Computed values

1. Cd3Hg2Se5 [Cm], Te substituting for Se (site 3 of 5), 1 in 15: r2SCAN substitution energy E_sub 0.4 eV
2. tetragonal Ba2ZnAl7 [P-4m2], Y(Ba), 1 in every 8 substituted: r2SCAN+D3(BJ)+SOC substitution energy E_sub 0.0 eV
3. cubic VRuRhZn [F-43m], Ti(V), 1 in every 8 substituted: HSE06 substitution energy E_sub -1.1 eV
4. tetragonal LaRhBN [P4/nmm], Gd(La), 1 in every 8 substituted: HSE06 substitution energy E_sub 0.1 eV
5. face-centered cubic metallic rhodium, Gd(Rh), 1 in every 27 substituted: PET-OMat-S (machine-learned potential) substitution energy E_sub -0.2 eV
6. MAX-phase niobium gallium carbide, Al(Ga), 1 in every 8 substituted: PET-OMAD-S (machine-learned potential) substitution energy E_sub 0.2 eV
7. monoclinic GeCu2O4 [C2/c], Sn(Ge), 1 in every 4 substituted: PBEsol (remark: doubtful: it relaxed to a cell whose proportions differ from the given one's by over 8%) substitution energy E_sub 0.7 eV
8. tetragonal Mg8LaZn4 [I4/mmm], In(Zn) (site 1 of 2), 1 in every 16 substituted: HSE06 substitution energy E_sub -0.2 eV
9. orthorhombic Sr2NiSi3 [Pmm2], Fe(Ni), 1 in every 4 substituted: rev-vdW-DF2 (remark: doubtful: it includes the strain energy of another functional's geometry) substitution energy E_sub 1.2 eV
10. C-type lutetium pyrosilicate, Se(O) (site 3 of 3), 1 in every 28 substituted: optB86b-vdW (remark: doubtful: it includes the strain energy of another functional's geometry) substitution energy E_sub 5.3 eV
11. triclinic Ti2Nb4CN5 [P1], O(N) (site 1 of 5), 1 in every 15 substituted: HSE06 (remark: doubtful: it includes the strain energy of another functional's geometry) substitution energy E_sub -1.6 eV
12. HfZr4C5 [C2/m], Ta substituting for Zr (site 1 of 2), 1 in 12: r2SCAN substitution energy E_sub 0.3 eV
13. Si2CN4 [Aea2], Ge substituting for C, 1 in 4: r2SCAN substitution energy E_sub 3.0 eV
14. hexagonal La4NS3Cl3 [P6_3mc], P(N), 1 in every 4 substituted: PBEsol substitution energy E_sub 3.2 eV
15. rhombohedral MgV2HfO6 [R3], Zr(Hf), 1 in every 4 substituted: r2SCAN (remark: doubtful) substitution energy E_sub 0.2 eV
16. trigonal magnesium orthosilicate (Mg2SiO4) [P-3m1], Se(Si), 1 in every 6 substituted: LAK (remark: doubtful: it includes the strain energy of another functional's geometry) substitution energy E_sub 8.6 eV
17. tetragonal SnGe3Si6 [I-4m2], In(Si) (next to 2 Ge and 2 Si), 1 in every 30 substituted: LDA (remark: doubtful: it includes the strain energy of another functional's geometry) substitution energy E_sub 0.6 eV
18. trigonal germanium (Ge) [P-3m1], Ta(Ge), 1 in every 36 substituted: PET-OMat-S (machine-learned potential) substitution energy E_sub 2.9 eV
19. rhombohedral Sc2C3N6 [R-3c], Ge(C), 1 in every 12 substituted: HSE06 substitution energy E_sub 2.9 eV
20. cubic uranium trisilicide (USi3) [Pm-3m], Sr(U), 1 in every 8 substituted: r2SCAN+SOC (remark: doubtful: it includes the strain energy of another functional's geometry) substitution energy E_sub 2.9 eV
21. rhombohedral WSi4C5 [R3m], vanadium substituting for W, 1 in every 4 substituted: HSE06 (remark: doubtful: it includes the strain energy of another functional's geometry) substitution energy E_sub -1.5 eV
22. monoclinic Ge4SSe3 [P2_1], Sb(Ge) (site 4 of 4), 1 in every 16 substituted: rVV10 substitution energy E_sub 0.8 eV
23. TaMn2Si [Fm-3m], Zn substituting for Si, 1 in 8: r2SCAN substitution energy E_sub 1.6 eV
24. Na6CdGe2 [C2/m], Sb substituting for Cd, 1 in 4: SG4 (remark: doubtful: it includes the strain energy of another functional's geometry) substitution energy E_sub 0.1 eV
25. tetragonal Nb2Ru2Au [P4/mbm], Cu(Au), 1 in every 6 substituted: mBEEF (remark: doubtful: it includes the strain energy of another functional's geometry) substitution energy E_sub 0.9 eV
26. trigonal SrCa2As2 [P-3m1], Lu(Ca), 1 in every 12 substituted: r2SCAN+D3(BJ)-ATM substitution energy E_sub 0.8 eV
27. orthorhombic Ca2MgCu4Si3 [C222], Ti(Ca), 1 in every 6 substituted: HSE06 substitution energy E_sub 1.0 eV
28. Mn4Co3 [R-3], Cd substituting for Mn (next to 6 Co and 2 Mn), 1 in 16: MACE-MPA-0 (machine-learned potential) substitution energy E_sub 1.6 eV
29. Cu3AsSSe3 [Cm], Ge substituting for As, 1 in 4: r2SCAN+SOC (remark: doubtful: it includes the strain energy of another functional's geometry) substitution energy E_sub -1.1 eV
30. cubic Hf2FeIr [Fm-3m], Ti(Hf), 1 in every 16 substituted: PET-OMat-S (machine-learned potential) substitution energy E_sub 0.2 eV
31. tetragonal FrLiHgSe2 [I-4m2], Cl(Se), 1 in every 10 substituted: r2SCAN+D3(BJ)-ATM substitution energy E_sub -0.2 eV
32. trigonal LiMn3S4F2 [P-3m1], Ge(Mn) (next to 3 F and 3 S), 1 in every 9 substituted: r2SCAN+rVV10 substitution energy E_sub 1.7 eV